Computed values

vacancy-ordered double perovskite cesium tin(IV) iodide; r2SCAN+rVV10; m_e* (DOS): 0.21 mₑ; CB effective density of states at 300 K: 2.4e+18 per cm³; energy distance from the lowest conduction band to the next: 4.03 eV; hole mass: 1.2 mₑ; hole density-of-states effective mass: 4.4 mₑ; valence band effective density of states N_v at 300 K: 2.3e+20 per cm³
Nb₃Al₂ (space group P4/mbm, No. 127); DFT (r2SCAN); number of electrons in occupied 4d states per Nb atom: 4.3; occupied Nb 4d band center relative to the Fermi level: -1.74 eV; number of electrons in occupied 3p states per Al atom: 2.2; occupied Al 3p band center relative to the Fermi level: -2.52 eV
Pt6AgSn (space group P4/mmm); DFT (r2SCAN); interband part of Im ε(ω) at a photon energy of 0.5 eV: 67; interband part of Im ε(ω) at a photon energy of 0.75 eV: 55; interband part of Im ε(ω) at a photon energy of 1 eV: 38; interband part of Im ε(ω) at a photon energy of 1.25 eV: 32; interband part of Im ε(ω) at a photon energy of 1.5 eV: 31; interband part of Im ε(ω) at a photon energy of 2 eV: 26
VNi₉Al₂ (space group P4/mmm, No. 123); DFT (r2SCAN); K_0: 216 GPa